DFT results

formula & space group & functional & density of electronic states at εF [per eV per atom] \\
\hline
monoclinic Zn3Ba2Si4 & #12 & r²SCAN & 0.11 \\